First-principles data

YIn2SnSe4 in P2/m, neutral Sn-on-In antisite (site 1 of 2), 32-atom cell, from the pure elements by optPBE-vdW (remark: doubtful: it includes the strain energy of another functional's geometry) → defect formation energy -0.1 eV
Ag3 Au2 Mg4 in P-3m1, V(Au)^0, 36-atom host supercell, chemical potentials taken from the elemental phases by PET-OMat-S (machine-learned potential) → defect formation energy 1.5 eV
Ge5 Sn1 in P3m1, V(Ge)^0 (site 7 of 10), 48-atom supercell, Sn-rich conditions by SevenNet-0 (machine-learned potential) → defect formation energy 1.3 eV
monoclinic Rb2KYF6, Xe(i)^0, 40-atom host supercell, chemical potentials taken from the elemental phases by r²SCAN+rVV10 (remark: doubtful: it includes the strain energy of another functional's geometry) → defect formation energy 1.1 eV
NbW2MoSe8 in Cm, neutral W vacancy (site 1 of 2), 24-atom cell, from the pure elements by optB88-vdW (remark: doubtful: it includes the strain energy of another functional's geometry) → defect formation energy 3.3 eV
As6 Ga6 In1 Sb1 in Cm, As(Ga)^0 (site 6 of 6), 42-atom host supercell, chemical potentials taken from the elemental phases by r²SCAN+rVV10 (remark: doubtful: it includes the strain energy of another functional's geometry) → defect formation energy 2.1 eV
La2 Mg1 Pt3 Sn4 in P-4m2, V(Pt)^0 (4-fold site), 30-atom host supercell, chemical potentials taken from the elemental phases by BEEF-vdW (remark: doubtful: it includes the strain energy of another functional's geometry) → defect formation energy 2.2 eV
Ni7 P4 Sc3 in C2/m, V(Ni)^0 (site 4 of 4), 28-atom host supercell, chemical potentials taken from the elemental phases by r²SCAN → defect formation energy 1.3 eV
Sr6NbO8 in Fm-3m, neutral O vacancy (5-fold site), 30-atom cell, from the pure elements by GGA-PBEsol → defect formation energy 6.3 eV
Mg2CuAs2O8 in P-1, neutral O vacancy (site 4 of 4), 26-atom cell, from the pure elements by r²SCAN → defect formation energy 3.2 eV
SrMg6Sn2 in P4/mmm, neutral Mg vacancy (site 3 of 3), 36-atom cell, from the pure elements by r²SCAN+SOC (remark: doubtful: it includes the strain energy of another functional's geometry) → defect formation energy 0.9 eV
B1 In1 Ni1 Rh2 in P4/mmm, V(In)^0, 30-atom host supercell, chemical potentials taken from the elemental phases by optB88-vdW (remark: doubtful: it includes the strain energy of another functional's geometry) → defect formation energy 3.5 eV
Ag3 Au1 Y4 in P4/mmm, Ag(i)^0, 32-atom host supercell, chemical potentials taken from the elemental phases by GGA-PBEsol (remark: doubtful) → defect formation energy 1.6 eV
Al1 Ga5 P2 Sb4 in P1, V(Ga)^0 (site 3 of 3), 24-atom host supercell, chemical potentials taken from the elemental phases by SOGGA11 (remark: doubtful) → defect formation energy 1.8 eV
Al1 Nb2 V3 in R-3m, Nb(Al)^0, 24-atom host supercell, chemical potentials taken from the elemental phases by GGA-PBEsol → defect formation energy 1.1 eV
Al3 Co6 Ni2 Pt1 in C2/m, V(Co)^0 (next to 4 Al, 4 Co, 3 Ni and 1 Pt), 24-atom host supercell, chemical potentials taken from the elemental phases by GGA-PBEsol → defect formation energy 1.3 eV
Mg2Zn3S4Se in Cm, neutral S vacancy (site 2 of 4), 30-atom cell, from the pure elements by r²SCAN+rVV10 → defect formation energy 4.3 eV
S5 Se5 Sn4 Ti1, S(Se)^0 (site 5 of 5) in a sheet, 30-atom host supercell, chemical potentials taken from the elemental phases by r²SCAN → defect formation energy -0.2 eV
Nb2MoN3 in P-6m2, neutral Mo vacancy, 48-atom cell, from the pure elements by r²SCAN+SOC → defect formation energy -0.9 eV
Ca3 Mn1 N3 in Cmcm, V(N)^0 (6-fold site), 56-atom host supercell, chemical potentials taken from the elemental phases by DFT-LDA (remark: doubtful: it includes the strain energy of another functional's geometry) → defect formation energy 4.1 eV
Al1 Ba1 Sr1 Zn1 in R3m, V(Sr)^0, 28-atom host supercell, chemical potentials taken from the elemental phases by HSE (remark: doubtful: it includes the strain energy of another functional's geometry) → defect formation energy 1.9 eV
ZrTaCo4 in F-43m, neutral Ta-on-Zr antisite, 24-atom cell, from the pure elements by MS0 (remark: doubtful: it includes the strain energy of another functional's geometry) → defect formation energy 0.3 eV
Co1 Rh1 Ti4 in P4/mmm, V(Rh)^0, 24-atom host supercell, chemical potentials taken from the elemental phases by r²SCAN (remark: doubtful) → defect formation energy 3.0 eV
Hf1 Pd5 Zn1 in P4/mmm, V(Pd)^0 (12-fold site), 28-atom host supercell, chemical potentials taken from the elemental phases by r²SCAN+D3(BJ)-ATM → defect formation energy 1.8 eV